DFT results

crystal & symmetry & method & bulk modulus [GPa] \\
\hline
BaVO3Cl & Pnma & r²SCAN+rVV10 & 63 \\
HgMoO₄ & C2/c & r²SCAN+U & 72 \\
In₂SbSe₂ & C2/m & r²SCAN+rVV10 & 31 \\
Au2SiSe3 & Cc & DFT (PBEsol) & 28 \\